DFT results

At the GW (G0W0 from r²SCAN) level, Pb4CdS3Se2 [I4/mmm] (-2.4% uniaxial strain along [001]) shows a theoretical E_g^dir of 0.941 eV.
At the HSE06 hybrid DFT level, BaScGeF [P4/nmm, #129] (on the lattice of BaScSiF) shows a theoretical E_g^dir of 1.438 eV.
According to evGW0@r²SCAN, Cd6S2SeTe3 [Cm, #8] (+2% biaxial strain in the (001) plane) has a theoretical E_g^dir of 1.171 eV.
According to HSE06 hybrid DFT, MgHg7S5Se3 [P3m1] has a theoretical E_g^dir of 0.234 eV.
At the DD-PBE0 level, KRbSn2O3 [R-3m, #166] shows a theoretical E_g^dir of 2.060 eV and a median optical transition energy of 5.836 eV.
According to HSE06 hybrid DFT, GaAl5P5As [P3m1, #156] (-2.4% biaxial strain in the (0001) plane) has a theoretical E_g^dir of 2.889 eV, a reciprocal of the direction-averaged inverse hole effective mass of 0.376 m0, a strain energy of 15.66 meV per atom and a ⟨σ_∥⟩ (tension positive) of -5.192 GPa.
At the HSE06+D3 level, ZrAs2O6F2 [P-3m1, #164] (-2.4% uniaxial strain along [0001]) shows a theoretical E_g^dir of 5.847 eV, a strain energy of 0.763 meV per atom and a uniaxial stress σ (positive in tension) of -0.279 GPa.
According to GW (G0W0 from PBE), anhydrous lithium hydroxide (LiOH) [R3m, #160] has a theoretical E_g^dir of 7.822 eV.
At the HSE12 level, Sc4GaN5 [I-4m2] (on the lattice of In4GaN5) shows a theoretical E_g^dir of 3.785 eV.
According to SCAN0, Ag2GeTe3 [Cmc2_1, #36] (-4.5% biaxial strain in the (100) plane, other dimensions held) has a theoretical E_g^dir of 1.624 eV.
At the rVV10 level, C8H7BrO2 [P-1, #2] (at 8 GPa) shows a theoretical E_g^dir of 1.847 eV.
According to HSE06 hybrid DFT, La3TaS7 [Cmcm] has a theoretical E_g^dir of 1.995 eV.